PBEsol run on Cu4Ru3Co in P4mm, #99 finished: 589 nm reflectivity = 70.51 %, n(589 nm) = 3.469, n(193 nm) = 1.049
PBEsol run on cubic antiperovskite Ca3GeO, +1% biaxial strain in the (001) plane finished: 589 nm reflectivity = 38.19 %, n(589 nm) = 3.308, imaginary refractive index (589 nm) = 1.688, n(193 nm) = 1.125, imaginary refractive index (193 nm) = 1.639
PBEsol run on A15 Nb3Si in Pm-3n, -1.2% biaxial strain in the (111) plane finished: 589 nm reflectivity = 56.78 %, n(589 nm) = 3.614, imaginary refractive index (589 nm) = 3.487, n(193 nm) = 1.858, imaginary refractive index (193 nm) = 2.478
r2SCAN run on SnV3O8 in P2, #3 finished: 589 nm reflectivity = 14.68 %, n(589 nm) = 2.238, imaginary refractive index (589 nm) = 0.092, n(193 nm) = 2.153
r2SCAN run on Ti3TaC2Ge2 in Pmm2, #25, -1.6% uniaxial strain along [001] finished: 589 nm reflectivity = 47.49 %, n(589 nm) = 3.618, imaginary refractive index (589 nm) = 2.497, n(193 nm) = 1.663, imaginary refractive index (193 nm) = 2.449
r2SCAN+D3(BJ) run on InAgS in Ima2, #46, on the lattice of AgAuS finished: 589 nm reflectivity = 44.42 %, n(589 nm) = 3.018, imaginary refractive index (589 nm) = 2.362, n(193 nm) = 1.305, imaginary refractive index (193 nm) = 1.837
PBEsol run on AlPtCoZr in F-43m, #216, on the lattice of TiCoPtAl finished: 589 nm reflectivity = 46.27 %, n(589 nm) = 3.916, imaginary refractive index (589 nm) = 2.233, n(193 nm) = 1.999, imaginary refractive index (193 nm) = 2.041
GW (G0W0@HSE06) run on POCl3 in Pmn21 finished: 589 nm reflectivity = 4.183 %, n(589 nm) = 1.514, imaginary refractive index (589 nm) = 0.000, n(193 nm) = 1.616, imaginary refractive index (193 nm) = 0.000
rMS-RPBEl run on AgAcTeO6 in P312, #149 finished: 589 nm reflectivity = 24.42 %, n(589 nm) = 1.841, imaginary refractive index (589 nm) = 1.293, n(193 nm) = 1.913, imaginary refractive index (193 nm) = 0.314
HSE06+BSE run on ZrBiLaCaO6 in R3, #146 finished: 589 nm reflectivity = 15.40 %, n(589 nm) = 2.292
PBEsol run on RhNi5MnTa in Pmmm, #47, -1.6% uniaxial strain along [010] finished: 589 nm reflectivity = 64.50 %, n(589 nm) = 4.298, imaginary refractive index (589 nm) = 4.511, n(193 nm) = 1.067, imaginary refractive index (193 nm) = 2.206
PBEsol run on IrB2 in Pmmn, #59, at 20 GPa finished: 589 nm reflectivity = 56.32 %, n(589 nm) = 2.258, imaginary refractive index (589 nm) = 3.172, n(193 nm) = 2.346, imaginary refractive index (193 nm) = 1.744
r2SCAN run on PTeSe3 in P21/m, at 6 GPa finished: 589 nm reflectivity = 40.09 %, n(589 nm) = 2.907, imaginary refractive index (589 nm) = 2.036, n(193 nm) = 1.101, imaginary refractive index (193 nm) = 2.332
r2SCAN-L run on SnInAu6 in Cmmm, #65, +1.5% shear strain between [100] and [010] finished: 589 nm reflectivity = 72.57 %, n(589 nm) = 1.747, imaginary refractive index (589 nm) = 4.234, n(193 nm) = 1.173, imaginary refractive index (193 nm) = 1.727
PBEsol run on V2ReAl in P42/mmc finished: 589 nm reflectivity = 56.32 %, n(193 nm) = 1.297
HSE06 run on BiInCsH in P3m1, #156, +2% biaxial strain in the (0001) plane, other dimensions held finished: 589 nm reflectivity = 26.18 %, n(589 nm) = 2.983, imaginary refractive index (589 nm) = 0.547, n(193 nm) = 1.216, imaginary refractive index (193 nm) = 1.729
PBEsol run on Au2Ni in I4/mmm, #139 (remark: doubtful: it relaxed to a cell whose proportions differ from the given one's by over 8%) finished: 589 nm reflectivity = 60.93 %, n(589 nm) = 2.517, imaginary refractive index (589 nm) = 3.660, imaginary refractive index (193 nm) = 1.632
r2SCAN run on Al4AuNi in P3m1, #156 finished: 589 nm reflectivity = 70.29 %, n(589 nm) = 2.614, imaginary refractive index (589 nm) = 4.705, n(193 nm) = 0.722, imaginary refractive index (193 nm) = 2.132
PBEsol run on LiCoN in Pmn21, +4.5% biaxial strain in the (010) plane finished: 589 nm reflectivity = 59.44 %, n(589 nm) = 2.845, imaginary refractive index (589 nm) = 3.643, n(193 nm) = 1.404, imaginary refractive index (193 nm) = 1.643
PBEsol run on GaMnNO in Pca21, #29, on the lattice of ZnGaNO (remark: doubtful) finished: 589 nm reflectivity = 18.02 %, imaginary refractive index (589 nm) = 0.204
r2SCAN run on ZnHg2S2Se in I4mm, #107 finished: 589 nm reflectivity = 31.81 %, n(589 nm) = 3.434, n(193 nm) = 1.274, imaginary refractive index (193 nm) = 1.631
TASK run on Cd5Se4Te in I4/mmm, #139 finished: 589 nm reflectivity = 26.24 %, n(589 nm) = 3.100, imaginary refractive index (589 nm) = 0.043, imaginary refractive index (193 nm) = 1.844
r2SCAN run on Ni2SnSb in P-6m2, +1.5% biaxial strain in the (11-20) plane finished: 589 nm reflectivity = 53.90 %, n(589 nm) = 2.566, imaginary refractive index (589 nm) = 3.090, n(193 nm) = 1.104, imaginary refractive index (193 nm) = 2.107
r2SCAN run on antiperovskite Sc3InN in Pm-3m, +1.5% uniaxial strain along [001] finished: 589 nm reflectivity = 45.02 %, n(589 nm) = 3.427, n(193 nm) = 1.158, imaginary refractive index (193 nm) = 2.036